DFT results

Formula, Space group, Functional, Remark, Result
rhombohedral CdMgSeTe, R3m, r2SCAN, -, directional harmonic mean hole mass ⟨1/mh*⟩⁻¹ 0.314 m_e
InGeO3, P-31m, HSE06, -, directional harmonic mean hole mass ⟨1/mh*⟩⁻¹ 0.791 m_e; G_Hill 49.54 GPa; VRH Young's modulus 130.3 GPa; stiffness matrix element C11 228.4 GPa; stiffness matrix element C12 91.79 GPa; stiffness matrix element C13 72.22 GPa
monoclinic Cu₂RbCs₃As₂, Pm, r2SCAN, -, directional harmonic mean hole mass ⟨1/mh*⟩⁻¹ 1.156 m_e
Ca2HfSnO6, C2/m, r²SCAN+rVV10, doubtful, directional harmonic mean hole mass ⟨1/mh*⟩⁻¹ 2.226 m_e
cubic AlAuScLi, F4̄3m, mBJ, -, directional harmonic mean hole mass ⟨1/mh*⟩⁻¹ 0.477 m_e
tetragonal Ca₂SeH₂, I4/mmm, r2SCAN, doubtful, directional harmonic mean hole mass ⟨1/mh*⟩⁻¹ 0.725 m_e
ScTaO4, I41md, LDA, -, directional harmonic mean hole mass ⟨1/mh*⟩⁻¹ 2.126 m_e
tetragonal zirconium orthogermanate, I4̄m2, r2SCAN, -, directional harmonic mean hole mass ⟨1/mh*⟩⁻¹ 4.723 m_e
rhombohedral Mg₇Se₂Te₅, R3m, r2SCAN, -, directional harmonic mean hole mass ⟨1/mh*⟩⁻¹ 0.620 m_e
CsZn4P2As, P4/mmm, r²SCAN+rVV10, -, directional harmonic mean hole mass ⟨1/mh*⟩⁻¹ 0.328 m_e
rhombohedral AlInS₃, R3c, LDA, -, directional harmonic mean hole mass ⟨1/mh*⟩⁻¹ 0.637 m_e
cubic Al₂PdF₆, Fm3̄m, mBJ, -, directional harmonic mean hole mass ⟨1/mh*⟩⁻¹ 2.102 m_e
rhombohedral Pt₂Ti₂GeSi, R3m, LDA, -, directional harmonic mean hole mass ⟨1/mh*⟩⁻¹ 0.705 m_e
triclinic AlAcLi₂TeSe₂S, P1, PBEsol, -, directional harmonic mean hole mass ⟨1/mh*⟩⁻¹ 0.588 m_e; G_Hill 22.93 GPa; VRH Young's modulus 58.84 GPa; highest Gamma-point phonon wavenumber of the calculated cell 423.4 cm^-1; enthalpy of mixing ΔH_mix from the Cm end members Li₂AcAlSe₃S and Li₂AcAlTe₃S 6.469 meV per atom; ν_VRH 0.283
cubic Ta₂NaRbO₆, Fm3̄m, PBEsol, doubtful, directional harmonic mean hole mass ⟨1/mh*⟩⁻¹ 1.504 m_e
LiNaGa2S4, I-4, r2SCAN, -, directional harmonic mean hole mass ⟨1/mh*⟩⁻¹ 0.715 m_e; highest Gamma-point phonon wavenumber of the calculated cell 365.4 cm^-1
orthorhombic PbMgSe₂, Pmn2₁, r2SCAN, -, directional harmonic mean hole mass ⟨1/mh*⟩⁻¹ 0.497 m_e
rhombohedral Zn₄CdTe₅, R3m, r²SCAN+SOC, -, directional harmonic mean hole mass ⟨1/mh*⟩⁻¹ 0.237 m_e
rhombohedral ZnCd₂MgTe₄, R3m, r2SCAN, -, directional harmonic mean hole mass ⟨1/mh*⟩⁻¹ 0.286 m_e
monoclinic BiCdS₂I, C2/m, r2SCAN, doubtful, directional harmonic mean hole mass ⟨1/mh*⟩⁻¹ 0.579 m_e
tetragonal GaCd₂AgTe₄, I4̄2m, mBJ, -, directional harmonic mean hole mass ⟨1/mh*⟩⁻¹ 0.365 m_e
Ca2YAgSe4, P2/m, r²SCAN+D3(BJ)-ATM, -, directional harmonic mean hole mass ⟨1/mh*⟩⁻¹ 0.565 m_e
Mg3Hg2ZnTe6, P3m1, PBEsol, doubtful: the gap is so narrow that the bands may be inverted, directional harmonic mean hole mass ⟨1/mh*⟩⁻¹ 0.095 m_e
monoclinic Au₃K₃H₄F₂, Cm, r2SCAN, -, directional harmonic mean hole mass ⟨1/mh*⟩⁻¹ 1.955 m_e; G_Hill 3.05 GPa; VRH Young's modulus 8.40 GPa; ν_VRH 0.377; vL (polycrystal) 1.776 km/s